Calculated properties

SrMg3(CO3)4 (R32)
functional: r2SCAN
powder SHG coefficient: 0.97 pm/V
largest nonlinear optical coefficient d with fundamental and second harmonic polarised in the same direction: 1.40 pm/V
nonlinear optical Miller delta δ_M: 0.222 pm/V

LaMoO4Br (Pc)
functional: r2SCAN
powder SHG coefficient: 1.12 pm/V
largest nonlinear optical coefficient d with fundamental and second harmonic polarised in the same direction: 1.51 pm/V
nonlinear optical Miller delta δ_M: 0.029 pm/V

CaAlPO (Pmc21)
functional: r2SCAN
powder SHG coefficient: 1.55 pm/V
largest nonlinear optical coefficient d with fundamental and second harmonic polarised in the same direction: 3.07 pm/V
nonlinear optical Miller delta δ_M: 0.025 pm/V

ordered W0.75Mo0.25Se1.5S0.5 (P3m1)
functional: r2SCAN
powder SHG coefficient: 9.38 pm/V
largest nonlinear optical coefficient d with fundamental and second harmonic polarised in the same direction: 13.6 pm/V
nonlinear optical Miller delta δ_M: 0.007 pm/V

KLaSiS4 (P21)
functional: r2SCAN
powder SHG coefficient: 1.14 pm/V
largest nonlinear optical coefficient d with fundamental and second harmonic polarised in the same direction: 1.54 pm/V
nonlinear optical Miller delta δ_M: 0.029 pm/V

hexagonal potassium germanium fluoride (P63mc)
functional: r2SCAN
powder SHG coefficient: 0.07 pm/V
largest nonlinear optical coefficient d with fundamental and second harmonic polarised in the same direction: 0.08 pm/V
nonlinear optical Miller delta δ_M: 0.072 pm/V

LaNiBi (F-43m)
functional: r2SCAN
powder SHG coefficient: 361 pm/V
largest nonlinear optical coefficient d with fundamental and second harmonic polarised in the same direction: 493 pm/V
RI: 4.552
nonlinear optical Miller delta δ_M: 0.047 pm/V

CdZn4O5 (I-4m2)
functional: r2SCAN
powder SHG coefficient: 37.9 pm/V
largest nonlinear optical coefficient d with fundamental and second harmonic polarised in the same direction: 51.7 pm/V
nonlinear optical Miller delta δ_M: 0.520 pm/V

HfZrON2 (I4mm)
functional: r2SCAN
powder SHG coefficient: 2.61 pm/V
largest nonlinear optical coefficient d with fundamental and second harmonic polarised in the same direction: 2.87 pm/V
nonlinear optical Miller delta δ_M: 0.037 pm/V

ZnIn2Te3S (P1)
functional: r2SCAN
powder SHG coefficient: 65.0 pm/V
largest nonlinear optical coefficient d with fundamental and second harmonic polarised in the same direction: 107 pm/V
nonlinear optical Miller delta δ_M: 0.183 pm/V

tetragonal lithium metaborate
functional: r2SCAN
powder SHG coefficient: 0.54 pm/V
largest nonlinear optical coefficient d with fundamental and second harmonic polarised in the same direction: 0.74 pm/V
nonlinear optical Miller delta δ_M: 0.091 pm/V

Na6ZnS4 (P63mc)
functional: r2SCAN
powder SHG coefficient: 2.10 pm/V
largest nonlinear optical coefficient d with fundamental and second harmonic polarised in the same direction: 5.05 pm/V
nonlinear optical Miller delta δ_M: 0.118 pm/V